| Compound | System | Method | Remark | Intrinsic coercive field from max. dE/dP along the path, forward switching [MV/cm] | Ec,int from the path's maximum slope, backward direction [MV/cm] |
|---|---|---|---|---|---|
| Hf0.5Zr0.5O2:Gd (Pca2₁, 6.25% cation-site substitution, 1.56% of O sites vacant for charge balance) | uniform switching through the tetragonal structure, (001) film, ε_biax = -1%, one quasirandom Hf15Zr15Gd2O63 cell | r2SCAN+rVV10 | this method missed its lab check; real films switch at far lower fields | 10.7 | 6.7 |
| w-AlN:Gd with Gd at 41.7% of cation sites | zero stress, one Al28Gd20N48 SQS supercell, coherent switching path through the planar layered-hexagonal structure | r2SCAN+rVV10 | this method missed its lab check; real films switch at far lower fields | 20.0 | 22.6 |
| polar orthorhombic (Pca21) HfO2 with Si on 3.12% of the cation sites and uncompensated vacancies on 1.56% of the O sites | stress-free, one quasi-random Hf31SiO63 cell, uniform polarization reversal through the tetragonal structure | DFT (LDA) | the same calculation in r2SCAN+rVV10 missed its lab check; real films switch at far lower fields | 16.6 | 13.5 |
| ZnO in the wurtzite structure | (0001)-oriented film at +2% epitaxial strain, biaxial, uniform switching through the hexagonal layered (h-BN-type) phase | r2SCAN+rVV10 | this method missed its lab check; real films switch at far lower fields | 19.0 | 19.0 |
| w-AlN:Lu with Lu at 8.33% of cation sites | film orientation (0001), biaxial strain -1%, one Al44Lu4N48 SQS, switching path: uniform, via layered hexagonal | DFT-PBEsol | the same calculation in r2SCAN+rVV10 missed its lab check; real films switch at far lower fields | 36.2 | 36.2 |
| w-Al0.75Sc0.25N:B with B at 8.33% of cation sites | film orientation (0001), biaxial strain -2%, one Al32Sc12B4N48 SQS, switching path: uniform, via layered hexagonal | DFT (LDA) | the same calculation in r2SCAN+rVV10 missed its lab check; real films switch at far lower fields | 26.8 | 28.0 |
| w-AlN:Sc with Sc at 33.3% of cation sites | film orientation (0001), biaxial strain -2%, one Al32Sc16N48 SQS, switching path: uniform, via layered hexagonal | DFT-PBEsol | the same calculation in r2SCAN+rVV10 missed its lab check; real films switch at far lower fields | 28.1 | 28.2 |
| Sn-alloyed polar Pca2₁ HfO2 with Sn on 3.12% of cation sites | no applied stress, one quasirandom Hf31SnO64 supercell, single-domain homogeneous reversal by way of the T phase (P4_2/nmc) | DFT (LDA) | the same calculation in r2SCAN+rVV10 missed its lab check; real films switch at far lower fields | 19.0 | 19.1 |